Computed values

Cu2ZnGaAlSe5 (P1) by DD-RSH-CAM with spin-orbit coupling → theoretical band gap 2.31 eV
Sn5As2Te2 (P-3m1), (01-13) surface by r2SCAN+rVV10 → work function 4.14 eV
tetragonal BaGeAs$_2$(110) (No. 122) by r²SCAN → ionization energy 3.80 eV
orthorhombic Mg$_4$NiGe (No. 64) by r²SCAN → net magnetic moment 0.00 μB/atom
orthorhombic Ba$_6$SrYb$_2$Al$_6$O$_{18}$ (No. 58) by r²SCAN → density 5.40 g/cm³, energy above competing phases 16 meV/atom, cohesive energy 5.94 eV/atom
monoclinic YCu$_2$O$_4$ (No. 15) by r2SCAN+U → largest atomic moment 0.64 μB, magnetisation 0.00 T, lead of parallel spins over the best other order -2 meV per magnetic atom
MgAl4SiP6 (C222) by HSE → theoretical least direct gap 2.24 eV
orthorhombic Mg$_2$PdAgSnSb (No. 25) by r2SCAN+rVV10, from the optical spectrum → plasma energy of the free electrons 5.57 eV
tetragonal PbCuOSe (No. 129) by r²SCAN → least plasma energy over polarisations 0.78 eV, ratio of the second-greatest to the greatest of the three principal plasma energies 1, share of sunlight that a flat surface absorbs 65 %, transmittance of daylight through a film 200 nm thick 13 %, plasmonic quality −ε1/ε2 at 555 nm 0.00, reflectance at 555 nm 15 %
MgZnGe2As4 (P2221) by r2SCAN+rVV10 → bulk modulus 66 GPa
cubic NaLiPdH$_6$ (No. 216) by r2SCAN+rVV10 → density 2.81 g/cm³, cohesive energy 2.58 eV/atom
LiLuPt3Be13 (Imm2) by r²SCAN → net magnetic moment 0.00 μB/atom
orthorhombic CaCd$_2$(O$_2$)$_3$ (No. 61) by r2SCAN0 → theoretical band gap 4.58 eV
tetragonal Al$_8$Si$_{15}$As$_9$ (No. 115) by r²SCAN → shear modulus 45 GPa, Young's modulus 114 GPa
Y4As3Se (I4/mmm) by G₀W₀@r2SCAN → lifetime of electrons at 2 eV by G0W0 6.8 fs, inelastic mean free path of electrons at 2 eV by G0W0 4.7 nm, inelastic mean free path of electrons at 5 eV by G0W0 1.2 nm, lifetime of holes at 2 eV by G0W0 16.7 fs, inelastic mean free path of holes at 2 eV by G0W0 7.2 nm
Ag3PS4 (I-42m), gap: HSE06, wavelength: 193, period: 100, width: 30, height: 150 by r2SCAN with the gap of HSE06, with independent particles → film's refractive index n at 193 nm 2.16, film's extinction coefficient k at 193 nm 1.25
trigonal Al$_2$Ti$_6$N$_9$H$_2$ (No. 164), spin-orbit: if heavy by r²SCAN → logarithmic mean energy of the phonons that couple in r2SCAN, with any correction for spin-orbit coupling 30.3 meV, London penetration depth without defects in r2SCAN, with any correction for spin-orbit coupling 67 nm, coherence length without defects in r2SCAN, with any correction for spin-orbit coupling 54 nm, spread of the superconducting gap over the Fermi surface in r2SCAN, with any correction for spin-orbit coupling 26 %, product of λ and the phonons' mean square energy in r2SCAN, with any correction for spin-orbit coupling 989 meV²
SrGe5(P2Se6)3 (Pc) by r2SCAN+rVV10 → net magnetic moment 0.00 μB/atom
NaAgIn2O4 (P63/mmc) by r²SCAN → bulk modulus 113 GPa
tetragonal ScZrN$_2$ (No. 129), spin-orbit: if heavy by phonons alone in r2SCAN, at 300 K → phonon-limited resistivity at 300 K in r2SCAN, with any correction for spin-orbit coupling 16.98 μΩ cm, mean free path of electrons at 300 K in r2SCAN, with any correction for spin-orbit coupling 8.0 nm
rhombohedral CsTlTi$_4$V$_6$O$_{24}$ (No. 148) by HSE → volume 15.2 Å³/atom
anti-ThCr2Si2-type La$_2$BiO$_2$ by r²SCAN → contrast of the reflectance between polarisations at 633 nm 28 points, redness a* less yellowness b* 39
tetragonal NaMgBi (No. 129), temperature: 300 by r2SCAN+rVV10 → lattice thermal conductivity along c at 300 K by the Boltzmann equation in r2SCAN 1.82 W/(m K)
monoclinic LiNiCr(PO$_4$)$_2$ (No. 7) by Boltzmann equation in r2SCAN+U → share of the lattice thermal conductivity that is tunnelling between modes at 300 K by the Boltzmann equation in r2SCAN+U 4.97 %, mean width of the phonons, as a share of their frequency, at 300 K by the Boltzmann equation in r2SCAN+U 1.79 %
tetragonal Ba$_3$P$_2$ (barium phosphide) (No. 122) by r2SCAN+rVV10 → formation energy -1.26 eV/atom; vs measured: Ba3P2 (phase not stated): formation enthalpy -118 kcal/mol (298 K)
orthorhombic Cs$_2$NiTe$_2$ (No. 65), temperature: 600, bands: hse06, doping: 21 by Boltzmann transport at a constant relaxation time (r2SCAN's bands fitted to HSE06's, with spin-orbit coupling) → Seebeck coefficient with 10²¹ holes per cm³ at 600 K from the bands alone 60 μV/K, conductivity mass with 10²¹ holes per cm³ at 600 K 1.08 mₑ, complexity factor with 10²¹ holes per cm³ at 600 K 0.9, peak power factor with holes at 600 K for 10 fs 15.3 μW/(cm K²), peak power factor with holes at 600 K for 10 fs along the best axis 26.3 μW/(cm K²), ratio of the best axis's peak power factor with holes at 600 K to the worst axis's at that doping 11.3
tetragonal TlAgGeTe$_3$ (No. 124), temperature: 300 by Boltzmann equation in r2SCAN → mean width of the phonons, as a share of their frequency, at 300 K by the Boltzmann equation in r2SCAN 20.03 %
tetragonal CaAuSi$_3$ (No. 107) by r²SCAN → volume 18.5 Å³/atom
trigonal WTeSe (No. 164) by r2SCAN+rVV10 → volume 23.1 Å³/atom
trigonal Ba$_7$O$_6$ (No. 164) by r2SCAN+rVV10 → bulk modulus 54 GPa
Ti3Ru3AsP2 (P-62c) by r2SCAN+rVV10 → theoretical band gap 0.00 eV
NaPbPd6O8 (Pm-3) by r²SCAN → largest atomic moment 0.04 μB, magnetisation 0.04 T, size of the spin polarisation at Fermi level 48 %